Calculated properties

According to r²SCAN+rVV10, TlBi (P4/mmm) has a crystallographic density Dx of 11.10 g/cc, a decomposition energy (negative if stable) of 31 meV atom⁻¹, a cohesive energy (E_coh) of 2.44 eV/atom and a total DOS at the Fermi energy of 0.51 per eV per atom. According to r²SCAN, RbCaICl2 (Cmcm) has a crystallographic density Dx of 3.16 g/cc, a decomposition energy (negative if stable) of 55 meV atom⁻¹ and a cohesive energy (E_coh) of 3.63 eV/atom. According to r²SCAN, CsZnAlF6 (Imma) has a crystallographic density Dx of 4.34 g/cc, a decomposition energy (negative if stable) of -39 meV atom⁻¹ and a cohesive energy (E_coh) of 4.56 eV/atom. According to r²SCAN+rVV10, LaBi2O4I (P4/mmm) has a crystallographic density Dx of 8.05 g/cc and a cohesive energy (E_coh) of 4.88 eV/atom. At the r²SCAN+rVV10 level, CsPt2Bi2 (I4/mmm) shows a crystallographic density Dx of 10.31 g/cc, a decomposition energy (negative if stable) of 88 meV atom⁻¹, a cohesive energy (E_coh) of 3.90 eV/atom and a total DOS at the Fermi energy of 0.49 per eV per atom. At the r²SCAN+rVV10 level, bismuth monotelluride (Fm-3m) shows a crystallographic density Dx of 8.40 g/cc, a decomposition energy (negative if stable) of 159 meV atom⁻¹, a cohesive energy (E_coh) of 2.60 eV/atom and a total DOS at the Fermi energy of 0.70 per eV per atom. As measured, BiTe (tsumoite, P-3m1) has a density of 8.23 g/cm³. According to r²SCAN, InSbO3 (R-3) has a crystallographic density Dx of 5.32 g/cc, a decomposition energy (negative if stable) of 41 meV atom⁻¹ and a cohesive energy (E_coh) of 4.25 eV/atom. At the r²SCAN level, Cu2InCrS4 (Pm) shows a crystallographic density Dx of 4.93 g/cc, a decomposition energy (negative if stable) of 78 meV atom⁻¹ and a cohesive energy (E_coh) of 3.82 eV/atom. According to r²SCAN+rVV10, KSrTaO4 (P4/nmm) has a crystallographic density Dx of 5.97 g/cc and a cohesive energy (E_coh) of 6.28 eV/atom. At the r²SCAN level, Ti5Ru3 (Im-3m) shows a crystallographic density Dx of 7.53 g/cc, a decomposition energy (negative if stable) of 46 meV atom⁻¹, a cohesive energy (E_coh) of 5.88 eV/atom and a total DOS at the Fermi energy of 0.51 per eV per atom. According to r²SCAN+rVV10, TlSeCl (P2) has a crystallographic density Dx of 6.25 g/cc and a cohesive energy (E_coh) of 2.90 eV/atom. At the r²SCAN level, Ba3Pd2ZnP3 (P-62m) shows a crystallographic density Dx of 5.91 g/cc, a decomposition energy (negative if stable) of 11 meV atom⁻¹, a cohesive energy (E_coh) of 3.94 eV/atom and a total DOS at the Fermi energy of 0.23 per eV per atom.